First-principles data

| compound | space group | theory | remark | formation energy [eV atom⁻¹] |
|---|---|---|---|---|
| ordered Ga0.25Al0.75As | Amm2 | optB88-vdW | doubtful: it includes the strain energy of another functional's geometry | -0.5 |
| Mg3ZnCd2Te6 | P31m | PBEsol | - | -0.6 |